DFT results

r2SCAN predicts that AlGe2Ni9 in No. 123 (remark: the magnetic order is undecided) has a largest atom-resolved magnetic moment of 0.36 μB, a net magnetization of 0.13 T, a spin polarization ratio at the Fermi energy (absolute value) of 74 % and a ferromagnetic stabilization energy relative to the lowest competing magnetic order of 1 meV per magnetic atom.